Calculated properties

compound; space group; case; method; remark; result
SnBiSbTe4; C2/m; -; vdW-DF2; doubtful: the gap is so narrow that the bands may be inverted; direction-averaged hole mass mh (harmonic mean) 0.056 m0
ordered GeS0.5Se0.5; Pmc21; -; rev-vdW-DF2; -; direction-averaged hole mass mh (harmonic mean) 0.436 m0
HgInGaSe4; C2; -; PBE; -; direction-averaged hole mass mh (harmonic mean) 0.263 m0
ordered Hf0.5Zr0.5S2; C2/m; -; PBE+D3(BJ); -; direction-averaged hole mass mh (harmonic mean) 0.640 m0
alpha-GeSe; -; isolated sheet, 4-layer slab; rVV10; -; direction-averaged hole mass mh (harmonic mean) 0.320 m0
ordered GaTe0.5Se0.5; P3m1; -; r2SCAN+D3(BJ); -; direction-averaged hole mass mh (harmonic mean) 0.202 m0
cubic perovskite CsPbI3; -; -; PBE; -; direction-averaged hole mass mh (harmonic mean) 0.156 m0
Hf3S4Se2; C2/m; -; rev-vdW-DF2; -; direction-averaged hole mass mh (harmonic mean) 0.303 m0
InAl5N6; C2/m; -; PBEsol; -; direction-averaged hole mass mh (harmonic mean) 0.996 m0
Sc3AlGa2N6; C2/m; -; PBE; -; "direction-averaged hole mass mh (harmonic mean) 0.599 m0; arithmetic mean of the Voigt and Reuss shear moduli 109.2 GPa; Hill-averaged Young's modulus 278.6 GPa; largest normal-mode wavenumber at the simulation cell's Brillouin-zone center 636.9 cm⁻¹; alloy formation enthalpy from the R-3m parent compounds ScGaN2 and ScAlN2 4.506 meV/atom; isotropic Poisson ratio (VRH) 0.276"
In3Al2BP3Sb3; P31m; -; PBE; -; direction-averaged hole mass mh (harmonic mean) 0.171 m0
In2AlGaO6; Pm; -; r²SCAN; doubtful; direction-averaged hole mass mh (harmonic mean) 1.956 m0